DFT results

[r2SCAN] monoclinic Na₂MnN₄H₈ (P2₁/c, #14), (010) surface, outermost layer a half-occupied layer of H, subsurface H, H, N, H, N, Na, H, Mn, N, NaH, H, N, H, H, N, H, NaH, N, Mn, H, Na, N, H, N, H, H, 2 H and H: isotropic surface stress f (tensile positive) = 0.3 N/m
[r2SCAN with HSE06 band edges] trigonal ordered Mg₀.₅Hg₀.₅S (P3m1, #156), S monovacancy (VS), 1a site at x = 0, y = 0, z = 0.63, growth conditions giving the lowest defect formation energy: formation energy for EF in the middle of the band gap = 0.85 eV
[HSE06] monoclinic ordered Hf₀.₅Zr₀.₅O₂ (Pc, #7), Ta–Al complex (TaHf–AlHf), ordered alloy phase (remark: some electrons of Al_Hf–Ta_Hf(-5) may be the host's own; Al_Hf–Ta_Hf(-5) may not be converged): defect magnetic moment μ in the q = -5 state = 1 μ_B
[r2SCAN with HSE06 band edges] chalcopyrite BeSiN₂ (I4̄2d, #122), N monovacancy (VN): emission linewidth at room temperature for electron capture by the +2 charge state = 0.75 eV